## Zr4Hf2CsSi3Te6 (space group C2/m, no. 12)
r²SCAN results
plasma frequency along the a axis: 3.62 eV
ωp,b: 3.62 eV
intraband plasma frequency for c-axis polarisation: 0.16 eV
middle plasma frequency divided by the lowest: 12.1

## CuTe3 (space group Im-3m, no. 229)
r²SCAN+rVV10 results
plasma frequency along the a axis: 6.81 eV
ωp,b: 6.81 eV
intraband plasma frequency for c-axis polarisation: 6.81 eV
largest principal plasma frequency: 6.81 eV